Within DFT (PBEsol), Cs6ZnSnS6 [Cm] (+2.4% biaxial strain in the (100) plane) is found to have an electron effective mass m* of 0.41 m_0. Within DFT (PBEsol), trigonal ordered Sc0.5Ga0.5N [P3m1] (+4.5% biaxial strain in the (11-20) plane) is found to have an electron effective mass m* of 0.20 m_0. orthorhombic ordered Ta0.5Nb0.5VO5 [Amm2] (+3% biaxial strain in the (001) plane) was studied in DFT (PBE) (remark: doubtful), where its electron effective mass m* equals 1.28 m_0. ZrSn2GeSi2N8 [Pm] (-1.5% uniaxial strain along [001]) was studied in DFT-LDA, where its electron effective mass m* equals 0.32 m_0. pyrite-type HAlO2 was studied in DFT (PBE), where its electron effective mass m* equals 0.38 m_0. tetragonal CsPbBrCl2 [P4/mmm] (-3% biaxial strain in the (100) plane) was studied in DFT-LDA, where its electron effective mass m* equals 0.20 m_0. Within GLLB-SC, W3MoS4Se4 [P3m1] (-3% biaxial strain in the (0001) plane) is found to have an electron effective mass m* of 0.45 m_0. trigonal ordered ZnS0.5Se0.5 [P3m1] (-0.8% biaxial strain in the (0001) plane) was studied in DFT-LDA, where its electron effective mass m* equals 0.13 m_0. Within DFT-LDA, hexagonal ScN (scandium nitride) [P63/mmc] (-0.75% biaxial strain in the (0001) plane) (remark: doubtful: the gap is so narrow that the bands may be inverted) is found to have an electron effective mass m* of 0.31 m_0. Within DFT (PBEsol), rhombohedral Li8HfO6 [R-3] (remark: doubtful) is found to have an electron effective mass m* of 1.48 m_0. Within WC, orthorhombic CaZn3S4 [Amm2] is found to have an electron effective mass m* of 0.19 m_0. Within DFT (PBE), a sheet of AlIn4GaTe3Se3 (-1.5% biaxial strain in its plane) is found to have an electron effective mass m* of 0.15 m_0. A sheet of ordered W0.25Mo0.75O3 (+2% biaxial strain in its plane) was studied in DFT (PBE), where its electron effective mass m* equals 0.86 m_0. A sheet of AuCl (gold(I) chloride) was studied in DFT (PBE), where its electron effective mass m* equals 2.61 m_0. Within r²SCAN+D3(BJ), trigonal ordered W0.5Mo0.5S1.5Se0.5 [P3m1] (-1.2% biaxial strain in the (0001) plane) is found to have an electron effective mass m* of 0.54 m_0. A sheet of SnSb2Te4 was studied in GLLB-SC, where its electron effective mass m* equals 0.11 m_0.